Calculated properties

| Crystal | Symmetry | Case | Method | Remark | Result |
|---|---|---|---|---|---|
| the gas-phase ligand exchange RuH(O)F3 + SiH4 → RuH2(O)F2 + SiH3F | - | - | ωB97X-D3(BJ) | a species has a lower, rearranged form | Ru-F distance (reacting bond in the first reactant) 1.85 Å; Ru-F Mayer bond order (reacting bond in the first reactant) 0.79; Hirshfeld charge on the Ru in the first reactant 0.88 e |
| Mo_Ni substitutional defect at the (011) twin boundary of MnP-type NiSi | - | 1.51 at/nm² of solute | PBEsol + Landauer transport | the same calculation in r2SCAN missed its lab check on pure metals' clean boundaries; may not be converged | specific resistance added to the clean boundary's 0.13 fΩ m²; specific resistance 1.91 fΩ m²; mean electron reflection probability 52.2 %; Landauer conductance per area 0.2727 ×10¹⁵ S/m² |
| monoclinic hafnia | - | Cu_i–N_O complex, charge +1, spin 1/2, on the O site with 3 Hf at a mean 2.08 Å, about C1 symmetry, nucleus: Cu with 1 N at 1.90 Å, 3 O at 1.94 to 1.95 Å and 2 Hf at 2.52 to 2.54 Å, part of the defect and with the most spin | r2SCAN on HSE06 geometries | not checked against measurements | quadrupole coupling eQVzz/h of ⁶³Cu -4.83 MHz |
| hafnium | P63/mmc | diffusion of interstitial B, highest-D direction, (001) in-plane | r2SCAN+rVV10 + harmonic transition-state theory on rescaled r2SCAN geometries and vibrations | the same calculation in r2SCAN missed its lab check on diffusivities | log10 of the diffusivity in m²/s (100 °C) -34.5; log10 of the diffusivity in m²/s (400 °C) -21.6; log10 of the diffusivity in m²/s (800 °C) -15.6; activation energy of diffusion (Arrhenius slope at 400 °C) 2.14 eV; log10 of the diffusion prefactor D0 in m²/s (400 °C) -5.6 |
| C-type yttria | - | v_Y–N_O complex, charge +2, C1 symmetry, local vibrational mode: the 2nd highest of 3, an asymmetric O-N-O stretch | r2SCAN | its lab check passed, but had no case like this | harmonic wavenumber 1226 cm-1; harmonic wavenumber (¹⁵N in place of ¹⁴N at the defect's N) 1200 cm-1; harmonic wavenumber (¹⁸O in place of ¹⁶O at an O 1.27 Å from the defect's N) 1207 cm-1 |
| amorphous Ga-Zn-O with Ga:Zn = 1:1 | - | O atom (neighbours Ga at 1.83 Å (which has 4 O), Zn at 1.87 Å (4 O), Zn at 1.91 Å (4 O)), quenched sample no. 3, free of defects, convolved with a 1 eV broadening function, energies calibrated on the observed peak of ZnO | r2SCAN with a full core hole | such values missed their lab check; a learned potential made the glass | onset of the O K-edge absorption (where the cross-section reaches 0.25 Mb) 532.43 eV; centroid of the O K-edge absorption (over 528 to 548 eV) 538.72 eV; peak energy of the O K-edge absorption (1st of 3 peaks) 534.2 eV; peak energy of the O K-edge absorption (2nd of 3 peaks) 541.1 eV; peak energy of the O K-edge absorption (3rd of 3 peaks) 545.6 eV |
| amorphous In-Ga oxide (In:Ga = 2:1) | - | O atom (neighbours Ga at 1.93 Å (which has 5 O), In at 2.13 Å (5 O), In at 2.14 Å (5 O); 2.8 Å from the defect) at an O vacancy (charge 0; the missing O was bonded to 2 In and 1 Ga; nearest metals Ga at 1.7 Å, In at 1.9 Å, In at 2.4 Å, In at 3.0 Å and Ga at 3.1 Å) | HSE06 ΔSCF on r2SCAN geometries | not checked against measurements; a learned potential made the glass | core-level O 1s binding-energy shift (relative to its element's mean in the defect-free film) -0.29 eV |
| a free-standing (211) film of 5 cation layers cut from antipolar orthorhombic (Pbca) ZrO2 | - | indexed on a 10.1 × 5.3 × 5.1 Å cell, with 4 × (O replaced by NH) on each face per 91 Å² cell | r2SCAN+rVV10 | not checked against measurements | mean bond length of O bound to 2 cations (at the surface) 2.00 Å; mean Bader charge of O bound to 2 cations (at the surface) -1.27 e; mean bond length of O bound to 3 cations (at the surface) 2.16 Å; mean Bader charge of O bound to 3 cations (at the surface) -1.35 e; mean bond length of O bound to 4 cations (at the surface) 2.19 Å; mean Bader charge of O bound to 4 cations (at the surface) -1.35 e |
| β-Si3N4(10-10) with NH2 and NH coverages of 4.5 and 4.5 nm⁻² | - | etch step (*N)2Si(OH)2 + H2O(g) + H2O(g) → (*N)Si(OH)3 + *NH + H2O(g) (H2O breaking the Si-N back bond, with a second H2O as the proton's relay; once the site has reacted with 1 H2O), cell area 1.32 nm² | HSE06-D3(BJ)//r2SCAN+rVV10 | r2SCAN+rVV10 missed its lab check on barriers | activation barrier (from the adsorbed state) 2.75 eV; transition-state energy (relative to the separated reactants) 1.38 eV; reverse barrier (from the adsorbed products) 2.07 eV |
| bare Si(100), with buckled dimers (p(2×2)) | - | C atom (in C12H29N3Ta; bonded to 3 H and C; 1.6 Å above the adsorbate-free surface's top heavy atom; one of 2 alike) of reacted Ta(NtBu)(NEt2)3 (split into C12H29N3Ta (on Si) and C4H10N (on Si)), coverage 0.42 per nm² | r2SCAN ΔSCF on r2SCAN+rVV10 geometries | not checked against measurements; other products may be lower | core-level C 1s binding-energy shift (relative to C bonded to 3 H and C in gaseous Ta(NtBu)(NEt2)3, C-C 1.53 Å) -0.10 eV; initial-state part of the C 1s shift (relative to C bonded to 3 H and C in gaseous Ta(NtBu)(NEt2)3, C-C 1.53 Å) 1.46 eV; final-state (screening) part of the C 1s shift (relative to C bonded to 3 H and C in gaseous Ta(NtBu)(NEt2)3, C-C 1.53 Å) -1.56 eV |
| HfZrO4 | Pc | vacancy of O next to a vacancy of O, on the O site with 2 Hf + 1 Zr neighbours at a mean 2.11 Å and the O site with 2 Hf + 2 Zr neighbours at a mean 2.19 Å, net spin 1 μB at charge +3 and 0 μB at charge +2, in a metastable form at charge +3 | HSE06 | one charge is never the lowest (negative U); the pair isn't bound at some charges; such energies were too low in their lab check | vertical emission energy if radiative (electron capture at charge +3) 1.10 eV; vertical photoionization energy (electron release from charge +2) 3.07 eV |
| Y-substituted polar orthorhombic HfO2 with Y on 12.5% of cation sites and 3.12% of the O sites vacant to compensate it | - | film orientation (111), biaxial strain -2%, one Hf28Y4O62 SQS, switching path: uniform, via tetragonal | HSE06 on r2SCAN+rVV10 geometries | not checked against measurements; the tetragonal structure is distorted; the reversed state isn't stable | barrier to reach the tetragonal phase 39.5 meV per formula unit |
| O vacancy near the GeO2/Ge(001) interface (model 2) | - | 1.5 Å into the Ge from interface 1, total charge 0, reaction: Ge-Ge + H2 → Ge-H + H-Ge | r2SCAN + transition-state theory with a kT/h prefactor | one path at one site in one model; not checked against measurements | log10 of the zero-point-corrected forward rate per second (at 125 °C) -18.2; log10 of the zero-point-corrected forward rate per second (at 400 °C) -5.3 |
| B penetration TS at NbSi2(10-12) (Si-terminated) | - | B areal density 1.0 nm⁻², path endpoints: lowest-energy subsurface sites ≤ 2.15 Å and 2.15–4.3 Å deep | rev-vdW-DF2 | the saddle leads to a state with a displaced host atom | vibrational frequency of B in the fixed host (lower of two modes across the path) 366 cm⁻¹; vibrational frequency of B in the fixed host (higher of two modes across the path) 560 cm⁻¹ |
| α-cristobalite SiO2(101) surface with 4.9 single silanol groups per nm² | - | band of the antisymmetric deformation of CH3 bonded to Si (6 modes per cell) at the reacting site before the step O-SiMe3* + SiH(NMe2)3 → O-SiH(NMe2)2* + SiMe3(NMe2) (earlier: SiMe3(NMe2) binds at O-H and loses NMe2 as HNMe2), 1.6 nm² surface cell | rev-vdW-DF2 | such values missed their lab check in r2SCAN+rVV10 | harmonic wavenumber (intensity-weighted mean) 1414 cm-1 |
| amorphous In-Zn-O with In:Zn = 5:1 | - | In atom (bonded to 5 O; to 6 O without the defect; 2.98 Å from the defect) at interstitial H (charge -1; as a hydroxyl; nearest metals In at 2.6 Å, In at 3.0 Å, In at 3.0 Å, In at 3.3 Å and In at 3.3 Å) | r2SCAN | such values missed their lab check, which had only other elements; a learned potential made the glass; the structure isn't a minimum in HSE06; it may ionize in a larger cell; metals trap two of the electrons, and in HSE06 such forms are almost never as stable as charge +1; includes a lasting rearrangement of the glass | quadrupole coupling C_Q of ¹¹⁵In -311 MHz; field-gradient asymmetry η 0.73 |
| single Ni adatom on monolayer h-BN under 3% of biaxial tension | - | - | HSE06//r2SCAN+rVV10 | the same calculation in r2SCAN+rVV10 missed its lab check on barriers; it may desorb before it hops | hopping diffusion barrier in the easiest direction 0.384 eV |
| an extra V atom in amorphous Cu50Ta50 | - | relaxed from the largest voids, mean over sites | RPBE on r2SCAN geometries | the same calculation in r2SCAN missed its lab check; a learned potential made the glass; single hops understate the barrier to diffusion | barrier of the easiest single hop 0.99 eV |
| BH2 adsorbed on the (10-15) face of ruthenium with an existing adlayer of 1.8 acac/nm² | - | 1.69 nm² cell, acac: acetylacetonate | r2SCAN+rVV10//rev-vdW-DF2 | the same calculation in rev-vdW-DF2 missed its lab check on clean surfaces; the clean surface's cell may differ in width | change in adsorption energy from the clean surface (positive if weaker) -0.41 eV |
| amorphous Ga-Zn oxide (Ga:Zn = 2:1) | - | Ga atom (with a share of the trapped electrons; neighbours O at 1.90, 1.90, 2.23 and 2.30 Å; nearest metal Ga at 2.62 Å; 1.48 Å from the defect) at an O vacancy (charge 0; the missing O was bonded to 2 Ga and 1 Zn; nearest metals Ga at 1.5 Å, Ga at 1.5 Å, Zn at 2.3 Å, Ga at 2.9 Å and Ga at 3.3 Å) | r2SCAN | a learned potential made the glass | gain of s electrons in the atom's sphere (relative to the same atom without the defect) 0.11 |
| Mn-decorated coherent Ir(111)/Ru(0001) interface | - | Ir site, d = 1.1 Å from interface, 0.77 nm²/solute atom, surface cells 1:1, twist θ = 0°, ε(Ru) = 0.5% and 0.5% | r2SCAN | not checked against measurements; an idealized interface, with no sites tried inside the Ru | segregation energy from a substitutional site in bulk Ir (negative if bound) 0.39 eV |
| clean Ge(100)-p(2×2) with buckled dimers | - | C atom (in C4H12NSi; bonded to 2 H, N and C; one of 2 alike) of the adsorbed product of the step SiH2(NEt2)2 → SiH2(NEt2)* + NEt2*, surface concentration Γ = 0.78 nm⁻² | PBEsol ΔSCF on r2SCAN+rVV10 geometries | its lab check passed, but had no case like this; the product may have lower forms | core-level C 1s binding energy (from the vacuum level of the adsorbate-free surface, calibrated to one measured line) 290.29 eV |
| amorphous InGaZnO4 cooled from the melt at 3 K/ps | - | O atom (neighbours Ga at 1.80 Å (which has 4 O), Zn at 1.94 Å (4 O), Zn at 1.99 Å (5 O); 3.3 Å from the defect) at an O vacancy (charge 0; the missing O was bonded to 2 In, 1 Ga and 1 Zn; nearest metals Ga at 1.5 Å, Zn at 1.8 Å, In at 2.0 Å, In at 2.5 Å and Zn at 3.3 Å) | LAK with a full core hole on r2SCAN geometries | such values missed their lab check; a learned potential made the glass | shift of the onset of the O K-edge absorption (relative to the same atom without the defect) -0.09 eV; shift of the centroid of the O K-edge absorption (relative to the same atom without the defect) 0.24 eV |
| In on Ru's site in amorphous Ru46W28N26 | - | mean over sites | RPBE on r2SCAN geometries | not checked against measurements; a learned potential made the glass; the glass settled further at some sites; only 2 sites gave a value | substitution energy (against bulk In and bulk Ru) 0.58 eV |
| amorphous In-Ga-Zn-O (In:Ga:Zn = 1:4:1) | - | O atom (bonded to 1 In and 2 Ga at 1.81 to 2.07 Å), sample 5, generated by quenching, no defect introduced | HSE06 on r2SCAN geometries | such values missed their lab check; a learned potential made the glass | quadrupole coupling C_Q of ¹⁷O 4.93 MHz |
| wurtzite-type GaN with calcium substituted on 8.33% and hafnium on 8.33% of the cation sites | - | (0001) film, +2% biaxial strain, Ga40Ca4Hf4N48 SQS cell, homogeneous polarization switching via the h-BN-like structure | PBEsol | the same calculation in r2SCAN+rVV10 missed its lab check; real films switch at far lower fields | intrinsic coercive field from the path's steepest slope (forward) 26.6 MV/cm; intrinsic coercive field from the path's steepest slope (backward) 25.7 MV/cm |
| clean Al(111) | - | reaction SiHMe3 → SiMe3* + H* (dissociative adsorption), 1.10 nm² supercell | transition-state theory on r2SCAN+rVV10 | this method missed its lab check on barriers | log10 of the rate of crossing the barrier in s⁻¹ (from the gas at 1 Torr, per free site, 100 °C) -3.6; log10 of the rate of crossing the barrier in s⁻¹ (from the gas at 1 Torr, per free site, 200 °C) -2.6; log10 of the rate of crossing the barrier in s⁻¹ (from the gas at 1 Torr, per free site, 300 °C) -1.8; log10 of the rate of crossing the barrier in s⁻¹ (from the gas at 1 Torr, per free site, 400 °C) -1.3; log10 of the rate constant of crossing the barrier in s⁻¹ (from the adsorbed state, 100 °C) 2.7; log10 of the rate constant of crossing the barrier in s⁻¹ (from the adsorbed state, 200 °C) 4.7 |
| ordered Ga0.875Al0.125As | F-43m | C_Al defect, ordered phase of the alloy | DD-RSH-CAM | - | distance from the C atom to its nearest neighbour, As (charge +1) 2.10 Å; displacement of the C atom from the lattice site (charge +1) 0.01 Å; distance from the C atom to its nearest neighbour, As (charge 0) 2.12 Å; displacement of the C atom from the lattice site (charge 0) 0.01 Å; distance from the C atom to its nearest neighbour, As (charge -1) 1.98 Å; displacement of the C atom from the lattice site (charge -1) 1.11 Å |
| H-capped 4H-SiC(000-1) with 12.2 H per nm² swapped for Br (one H on every top C before exchange) | - | reaction H(surface) + 1/2 Br2(g) → Br(surface) + 1/2 H2(g), 0.98 nm² supercell | RPBE//r2SCAN+rVV10 | r2SCAN+rVV10 missed its lab check on metals; a rebuilt layer, which a real surface needn't reach; on the hexagonally stacked one of this polytype's two terraces | mean reaction energy (from zero up to this coverage) 1.37 eV |
| Ta5N6 | P63/mcm | Si_N defect | r2SCAN | - | Bader charge of Si 0.53 e; magnetic moment of Si 0 μB; relaxation volume 6.5 Å³; shortest Si-N distance 1.73 Å |
| 1T-HfS2 | P-3m1 | Cu on Hf's site | r2SCAN+rVV10 | - | distance from the Cu atom to its nearest neighbour, S (charge +1) 2.21 Å; displacement of the Cu atom from the lattice site (charge +1) 1.13 Å; distance from the Cu atom to its nearest neighbour, S (charge 0) 2.34 Å; displacement of the Cu atom from the lattice site (charge 0) 0.02 Å; distance from the Cu atom to its nearest neighbour, S (charge -2) 2.42 Å; displacement of the Cu atom from the lattice site (charge -2) 0.01 Å |
| rutile TiO2/GeO2 (100) superlattice | - | alternating blocks of 5 and 1 cation layers, unstressed cell, P2/m, crystallographic axes of ideal rutile | r2SCAN+rVV10 | this method missed its lab check; undoped rutile TiO2 comes out much too soft | soft-mode frequency along a 151 cm-1; soft-mode share of the ionic permittivity along a 0.10; soft-mode share of the ionic permittivity along b 0.17 |